Compound	Symmetry	System	Functional	Remark	Result
MgAu4CuAl2	R-3m	-	PET-OMAD-S (machine-learned potential)	without LO-TO splitting	ω_max(Γ) 279 cm-1
rhombohedral Cu3TaSSe3	R3m, #160	-	BEEF-vdW	-	cell volume per atom 23.5 Å3/atom
trigonal CsNaPH	P3m1, #156	(11-20) slab, 5.1 Å film	HISS	doubtful: it includes the strain energy of another functional's geometry	surface energy σ 0.27 J/m²
Sc4AsS3	I4/mmm	(100) surface, 5.2 Å film	r2SCAN	-	calculated VBM–CBM gap 0.00 eV
In2GaN3	P-3m1	-	HSE06	-	calculated smallest direct gap 1.679 eV
trigonal V10Si6C	P-31m, #162	neutral missing vanadium atom (Va_V) (site 1 of 3), 34-atom cell	BEEF-vdW	-	near-Fermi-level density of states (DOS, window half-width ≈ 0.4 eV) 0.692 states/eV per atom
rhombohedral Mg2Cd2Se3Te	R3m, #160	-	HSE06	-	calculated widest DOS gap near the Fermi level EF 1.403 eV; calculated energy separation between the highest filled and lowest empty states 1.403 eV
monoclinic Sr2Ca2MgCdP4	Cm, #8	-	PET-OMat-S (machine-learned potential)	-	ΔEf -1.01 eV per atom
monoclinic WO3	P21/c	Ti substituting for W (site 2 of 2), 1 in 8	PBEsol+U	-	net spin magnetic moment per cell 0.000 Bohr magnetons; largest local spin magnetic moment μ_spin 0.000 Bohr magnetons
rocksalt stannous selenide	Fm-3m, #225	manganese replacing tin (Mn_Sn), 1 in 16	r2SCAN	-	net spin magnetic moment per cell 5.002 Bohr magnetons; largest local spin magnetic moment μ_spin 4.447 Bohr magnetons
TaCr2S6	P-31m	-	HSE06+D3(BJ)	-	net magnetic moment μ 0.58 μB per atom
scheelite calcium wolframate	-	magnesium replacing calcium (Mg_Ca), 10% Mg	DD-RSH-CAM	-	calculated widest DOS gap near the Fermi level EF 7.469 eV; calculated energy separation between the highest filled and lowest empty states 7.469 eV
Zr2MoGe6	C222	(001) surface, 20.6 Å film	HSEsol	doubtful: it includes the strain energy of another functional's geometry	surface energy σ 1.77 J/m²
NiAg2Cu2Ir2	Cm	-	HSE06	doubtful: the cell and its end members may not have kept one structure	enthalpy of mixing ΔH_mix from the Cm end members NiAg2Cu4 and NiAg2Ir4 105.8 meV/atom
gamma2-Cr5Al8	-	iron replacing chromium (Fe_Cr) (next to 3 Al and 9 Cr), 1 in 10	HLE17	-	near-Fermi-level density of states (DOS, window half-width ≈ 0.4 eV) 0.611 states/eV per atom; spin polarization ratio near the Fermi energy 14.56 %; net spin magnetic moment per cell 28.22 Bohr magnetons; largest local spin magnetic moment μ_spin 3.212 Bohr magnetons
tetragonal FePd6Al	P4/mmm, #123	neutral antisite palladium on the aluminum sublattice (Pd_Al), 32-atom cell, from the pure elements	SCAN+rVV10	doubtful: it includes the strain energy of another functional's geometry	formation energy 2.42 eV
Ba4InO	I41/a	(001) surface, 9.0 Å film	r2SCAN+rVV10	-	surface energy σ 0.43 J/m²
monoclinic Co2Cu2Ni	C2/m, #12	-	EAM (force field)	-	transverse wave speed cT in a polycrystalline solid 2.753 km/s; θD from the mean sound velocity 408.2 K
trigonal Rb3HCl2	P-3m1, #164	(10-10) slab, 11.7 Å film	HSE12	-	ionization potential 4.37 eV
tetragonal MgW4Ir5	P4/mmm, #123	(110) slab, 5.9 Å film	vdW-DF2	-	calculated VBM–CBM gap 0.00 eV
Pd2AuIn	P4/mmm	Cd substituting for Au, 1 in 8	HSE06	-	near-Fermi-level density of states (DOS, window half-width ≈ 0.4 eV) 0.193 states/eV per atom
cubic IrPd7	Fm-3m, #225	lithium replacing iridium (Li_Ir), 1 in 4	SevenNet-0 (machine-learned potential)	-	energy of substitution -1.88 eV
trigonal Mg3Cu2Zn2P4	P-3m1, #164	-	TM	-	near-Fermi-level density of states (DOS, window half-width ≈ 0.4 eV) 0.071 states/eV per atom
hexagonal Zr3CN2	P-6m2, #187	oxygen replacing nitrogen (O_N) (site 1 of 2), 1 in 12	HSE06	-	energy of substitution -1.91 eV